Computed values

| Crystal | System | Functional | Remark | Standard-state Gibbs free energy change (25 °C) [kJ mol⁻¹] |
|---|---|---|---|---|
| aqueous conversion of [ReO3Cl(H2O)2] (distorted octahedral, singlet) to [ReO3Cl] (tetrahedral, singlet) | liquid water as the balancing species | PBE0-D3(BJ)/SMD//B3LYP-D4 with no outer waters | not checked against measurements | -6.1 |
| aqueous conversion of [Cu(C3H6NO2)(H2O)4]⁺ (octahedral, doublet, ligand bound by 1 amine N and 1 carboxyl O) to [Cu(C3H6NO2)(H2O)3]⁺ (square pyramidal, doublet, ligand bound by 1 amine N and 1 carboxyl O) | balanced by liquid water; ligand, in any protonation state: β-alaninate | ωB97M-V/SMD//B3LYP-D4 with no outer waters | not checked against measurements | -0.3 |
| aqueous conversion of [In(C2H3O2)2(H2O)4]⁺ (octahedral, singlet, ligand bound by 2 carboxyl O) to [In(C2H3O2)2(H2O)3]⁺ (pentagonal bipyramidal, singlet, ligand bound by 4 carboxyl O) | balanced by liquid water; ligand, in any protonation state: acetate | ωB97M-V/SMD//B3LYP-D4 with no outer waters | not checked against measurements | -16.8 |
| aqueous conversion of [Zr(C3H4O3)(OH)2(H2O)3] (capped trigonal prismatic, singlet, ligand bound by 1 alcohol O and 1 carboxyl O) to [Zr(C3H5O3)(OH)3(H2O)] (octahedral, singlet, ligand bound by 1 alcohol OH and 1 carboxyl O, protonated at coordinated alcohol O) | balanced by liquid water; ligand, in any protonation state: L-lactate | ωB97M-V/SMD//B3LYP-D4 with 12 explicit outer waters and a learned potential's vibrations | not checked against measurements; unsure by about 10 kJ/mol | 25.0 |
| aqueous conversion of [HfCl(OH)2(H2O)4]⁺ (pentagonal bipyramidal, singlet) to [HfCl(OH)2(H2O)5]⁺ (dodecahedral, singlet) | liquid water as the balancing species | LC-ωPBE-D3(BJ)/SMD//B3LYP-D4 with no outer waters | not checked against measurements | 22.1 |
| aqueous conversion of [YF5(H2O)]²⁻ (octahedral, singlet) to [YF5(H2O)2]²⁻ (pentagonal bipyramidal, singlet) | liquid water as the balancing species | ωB97M-V/SMD//B3LYP-D4 with no outer waters | not checked against measurements | 16.0 |
| aqueous conversion of H2P2O7²⁻ (singlet, protonated at phosphoryl O ×2) to H2P2O7²⁻ (singlet, closed by a hydrogen bond from an acidic OH to another of its oxygens, protonated at phosphoryl O ×2) | ligand, in any protonation state: pyrophosphate | ωB97M-V/SMD//B3LYP-D4 with no outer waters | not checked against measurements | -12.5 |
| aqueous conversion of [Zn(C6H5O)(H2O)5]⁺ (octahedral, singlet, ligand bound by 1 phenolic O) to [Zn(C6H5O)(H2O)3]⁺ (tetrahedral, singlet, ligand bound by 1 phenolic O) | balanced by liquid water; ligand, in any protonation state: phenolate | PBE0-D3(BJ)/SMD//B3LYP-D4 with no outer waters | not checked against measurements | 5.9 |